Calculated properties

[r²SCAN] cubic Ta₃SiN₄ (Pm3̄m): V/N = 10.6 Å³/atom
[r²SCAN] orthorhombic GaIrCa (Pnma): V/N = 19.2 Å³/atom
[r²SCAN] CaLaFeVO6 (Pc): V/N = 11.4 Å³/atom
[r2SCAN+rVV10] Zn2SiSe4 (I-4): V/N = 22.8 Å³/atom